Calculated properties

| Compound | Theory | Remark | Result |
|---|---|---|---|
| PtSi/Si(100) interface, with interfacial Ir | DFT (r2SCAN) | - | interfacial energy 0.51 J/m² |
| Ti5Si3(10-11)/Zr3Al3C5(0001) junction | r2SCAN+rVV10 | - | W_sep 3.03 J/m²; closest atomic contact across the interface 2.08 angstrom; contact potential difference Φ(Ti5Si3) − Φ(Zr3Al3C5) 0.65 eV |
| MoIr3 on F-terminated diamond(001) | r2SCAN with HSE06 band edges | this method failed its lab check | φ_Bn 1.55 eV; φ_Bp 3.74 eV |
| Sn(100) on a rock salt-type TiC(110) substrate | r2SCAN+rVV10 | - | interfacial distance 1.97 angstrom |